Calculated properties

crystalline GaSb (F-43m) containing 6.25 C_Ga impurities per hundred Ga sites (1.1×10²¹ cm⁻³), periodic doping with neutral atoms, cell held at the pristine r2SCAN+rVV10 size and shape; DFT-r2SCAN (remark: not checked against measurements); calculated change in the band gap from the dopants' lattice strain alone: 0.190 eV
crystalline GaSb (F-43m) containing 6.25 Be_Ga impurities per hundred Ga sites (1.1×10²¹ cm⁻³), periodic doping with neutral atoms, cell held at the pristine r2SCAN+rVV10 size and shape; DFT-r2SCAN (remark: not checked against measurements); calculated change in the band gap from the dopants' lattice strain alone: 0.129 eV
F-43m GaSb containing 5.5×10²⁰ cm⁻³ of Zn_Ga defects (3.12% of Ga sites), periodic doping with neutral atoms, cell held at the pristine r2SCAN+rVV10 size and shape; DFT-r2SCAN (remark: not checked against measurements); calculated change in the band gap from the dopants' lattice strain alone: 0.014 eV
diamond-cubic Ge (Fd-3m) with 3.12% of its atoms replaced by S (1.4×10²¹ cm⁻³), neutral dopants on a regular lattice, r2SCAN cell of the dopant-free crystal; DFT-r2SCAN (remark: not checked against measurements); calculated change in the band gap from the dopants' lattice strain alone: -0.029 eV